hexagonal Mn<sub>6</sub>InSb [P-6m2], FM spin arrangement / DFT (PBE) / volume 13.8 Å³ per atom
rhombohedral Ge<sub>7</sub>S<sub>3</sub>Se<sub>4</sub> [R3m], ordered R3m structure with 14% unlike-atom pairs / MACE-MPA-0 (machine-learned potential) / volume 22.4 Å³ per atom